Calculated properties

[transition-state theory on HSE06-D3(BJ)//r2SCAN+rVV10 with a ωB97M-V cluster correction] 4H-SiC(0001), with one H on each top Si atom, etch step (*C)3Si(OH) + H2O(g) → (*C)2Si(OH)2 + *CH (H2O breaking the Si-C back bond), 0.98 nm² cell (remark: r2SCAN+rVV10 missed its lab check on barriers; on the hexagonally stacked one of this polytype's two terraces): log10(r/s⁻¹) for barrier crossing per vacant site from the gas at 1 Torr and 25 °C = -45.3, log10(r/s⁻¹) for barrier crossing per vacant site from the gas at 1 Torr and 250 °C = -25.3, log10(r/s⁻¹) for barrier crossing per vacant site from the gas at 1 Torr and 600 °C = -14.5, log10 of the rate constant in s⁻¹ for reaction from the adsorbed state at 25 °C = -41.2, log10 of the rate constant in s⁻¹ for reaction from the adsorbed state at 250 °C = -19.2, log10 of the rate constant in s⁻¹ for reaction from the adsorbed state at 600 °C = -7.5
[transition-state theory on HSE06-D3(BJ)//r2SCAN+rVV10 with a ωB97M-V cluster correction] H/Ge(111) at a coverage of one H on every top-layer Ge atom, etch step (*Ge)SiH3 + HF(g) → *GeH + SiH3F(g) (HF breaking the last Si-Ge back bond), 1.25 nm² supercell (remark: r2SCAN+rVV10 missed its lab check on barriers): log10(r/s⁻¹) for barrier crossing per vacant site from the gas at 1 Torr and 25 °C = -21.7, log10(r/s⁻¹) for barrier crossing per vacant site from the gas at 1 Torr and 250 °C = -11.3, log10(r/s⁻¹) for barrier crossing per vacant site from the gas at 1 Torr and 600 °C = -5.7, log10 of the rate constant in s⁻¹ for reaction from the adsorbed state at 25 °C = -13.9
[transition-state theory on HSE06-D3(BJ)//r2SCAN+rVV10 with a CCSD(T) cluster correction] F/Si(110) at a coverage of one F on every top-layer Si atom, etch step (*Si)(*SiF)SiF2 + H2O(g) → (*Si)SiF2(OH) + *SiHF (H2O breaking the Si-Si chain bond; once the site has reacted with 1 F2), 1.25 nm² supercell (remark: r2SCAN+rVV10 missed its lab check on barriers): log10(r/s⁻¹) for barrier crossing per vacant site from the gas at 1 Torr and 25 °C = -21.6, log10(r/s⁻¹) for barrier crossing per vacant site from the gas at 1 Torr and 250 °C = -11.6, log10(r/s⁻¹) for barrier crossing per vacant site from the gas at 1 Torr and 600 °C = -6.1, log10 of the rate constant in s⁻¹ for reaction from the adsorbed state at 25 °C = -17.0, log10 of the rate constant in s⁻¹ for reaction from the adsorbed state at 250 °C = -4.7, log10 of the rate constant in s⁻¹ for reaction from the adsorbed state at 600 °C = 1.8
[transition-state theory on HSE06-D3(BJ)//r2SCAN+rVV10 with a CCSD(T) cluster correction] dried amorphous SiO2, with strained, exposed Si and 1.4 free OH per nm², reaction O-H* + Si2Cl6 → O-Si(SiCl3)Cl2* + HCl (first ligand exchange; SiCl3 = trichlorosilyl), 1.45 nm² surface cell (remark: r2SCAN+rVV10 missed its lab check on barriers; one patch of a glass that a learned potential made): log10(r/s⁻¹) per free site from the gas at 1 Torr and 100 °C = -3.2, log10(r/s⁻¹) per free site from the gas at 1 Torr and 200 °C = -2.8, log10(r/s⁻¹) per free site from the gas at 1 Torr and 300 °C = -2.5, log10(r/s⁻¹) per free site from the gas at 1 Torr and 400 °C = -2.2
[transition-state theory on r2SCAN+rVV10] 1L MoS2 with a top-layer S vacancy concentration of 1/16, etch step CH3F(g) → CH3 (near the surface, with no covalent bond to it) + F (on 2 Mo) (CH3F breaking its C-F bond), 1.40 nm² supercell (remark: not checked against measurements): log10(r/s⁻¹) for barrier crossing per vacant site from the gas at 1 Torr and 25 °C = -8.6, log10(r/s⁻¹) for barrier crossing per vacant site from the gas at 1 Torr and 250 °C = -3.5, log10(r/s⁻¹) for barrier crossing per vacant site from the gas at 1 Torr and 600 °C = -0.5, log10 of the rate constant in s⁻¹ for reaction from the adsorbed state at 25 °C = -3.3, log10 of the rate constant in s⁻¹ for reaction from the adsorbed state at 250 °C = 3.1, log10 of the rate constant in s⁻¹ for reaction from the adsorbed state at 600 °C = 6.6
[transition-state theory on rev-vdW-DF2//r2SCAN+rVV10] hydroxylated α-Al2O3(0001), with 15.3 bridging OH per nm², reaction O-Al(iBu)2* + H2O → O-Al(iBu)(OH)* + isobutane (co-reactant's ligand exchange; following O-H* + Al(iBu)3 → O-Al(iBu)2* + isobutane; the grafted Al is bonded to one O and one OH of the surface), 1.37 nm² surface cell (remark: r2SCAN+rVV10 missed its lab check on barriers): log10(r/s⁻¹) per free site from the gas at 1 Torr and 100 °C = 0.1, log10(r/s⁻¹) per free site from the gas at 1 Torr and 200 °C = 0.5, log10(r/s⁻¹) per free site from the gas at 1 Torr and 300 °C = 0.8, log10(r/s⁻¹) per free site from the gas at 1 Torr and 400 °C = 1.0, log10 of the rate constant (s⁻¹) for reaction from the adsorbed state at 100 °C = 2.2, log10 of the rate constant (s⁻¹) for reaction from the adsorbed state at 200 °C = 4.3
[transition-state theory on RPBE//r2SCAN+rVV10] fluorinated β-Ga2O3(010) with surface densities of 2.9 nm⁻² terminal F and 8.7 nm⁻² bridging F, etch step HCl(g) → Cl (on 1 Ga) + H (on 1 O) (HCl splitting its H-Cl bond, starting over Ga and O), 1.37 nm² supercell (remark: not checked against measurements; the surface is metastable, as it has a lower form): log10(r/s⁻¹) for barrier crossing per vacant site from the gas at 1 Torr and 25 °C = -6.2, log10(r/s⁻¹) for barrier crossing per vacant site from the gas at 1 Torr and 250 °C = -2.6, log10(r/s⁻¹) for barrier crossing per vacant site from the gas at 1 Torr and 600 °C = -0.5
[transition-state theory on rev-vdW-DF2//r2SCAN+rVV10] a-Si2N2O slab carrying 1.7 NH2, 3.4 OH and 3.4 NH per nm² of surface, etch step (*NH)2(*O)SiF + H2O(g) → (*NH)2SiF(OH) + *OH (H2O breaking the Si-O back bond), Si site with initial bond lengths Si–F 1.59 Å, Si–O 1.64 Å, Si–N 1.69 and 1.71 Å, 1.64 Å bond cleaved, 1.18 nm² cell (remark: r2SCAN+rVV10 missed its lab check on barriers; a lower path may exist; its edge-sharing tetrahedra may be unusually reactive; one patch of a glass that a learned potential made; one site of one small amorphous model; the surface is metastable, as it has a lower form): log10(r/s⁻¹) for barrier crossing per vacant site from the gas at 1 Torr and 25 °C = -19.4, log10(r/s⁻¹) for barrier crossing per vacant site from the gas at 1 Torr and 250 °C = -10.2, log10(r/s⁻¹) for barrier crossing per vacant site from the gas at 1 Torr and 600 °C = -5.1, log10 of the rate constant in s⁻¹ for reaction from the adsorbed state at 25 °C = -15.8, log10 of the rate constant in s⁻¹ for reaction from the adsorbed state at 250 °C = -3.6, log10 of the rate constant in s⁻¹ for reaction from the adsorbed state at 600 °C = 3.0